Compound; Space group; Functional; Remark; Hf2CoSn–Hf2CoSb mixing energy (P21/m endmembers as reference) [meV per atom]
monoclinic Co4 Hf8 Sb1 Sn3; Cm, monoclinic; HSEsol; doubtful: it includes the strain energy of another functional's geometry; 0.230